Simulation summary

Ca2YF7 (C2/c) by DFT-r2SCAN -> volume 13 Å³ per atom